Ba₂CN₂Br₂ (C2/m), (010) surface plane, 11.5 Å slab
functional: r2SCAN
surface energy: 0.36 J/m2